First-principles data

Q: What does HSE06 ΔSCF on r2SCAN geometries give for S on O's site next to Sc on Hf's site in monoclinic HfO2 (P21/c) (charge +3, on the O site with 3 Hf at 2.04 to 2.14 Å, atom: Sc with 6 O at 2.02 to 2.39 Å and 1 S at 2.48 Å, part of the defect) (remark: such values missed their lab check, which had only other elements)?
A: The core-level Sc 2p binding-energy shift (relative to Sc on Hf's site at charge -1) is 0.57 eV.

Task: estimate the PBEsol ΔSCF on r2SCAN geometries result for the Li-Sc pair (Li_Al–Sc_Al) in AlN (charge -2, atom: Sc with 5 N at 1.96 to 2.85 Å, part of the defect) (remark: such values missed their lab check, which had only other elements).
Answer: core-level Sc 2p binding-energy shift (relative to Sc on Al's site at charge 0) -1.25 eV

Q: What does PBEsol ΔSCF on r2SCAN geometries give for the Sc-vacancy pair (Sc_Ce–V_O) in ceria (CeO2) (Fm-3m) (charge +1, atom: Sc with 7 O at 2.12 to 2.27 Å, part of the defect) (remark: such values missed their lab check, which had only other elements)?
A: The core-level Sc 2p binding-energy shift (relative to Sc on Ce's site at charge -1) is -0.21 eV.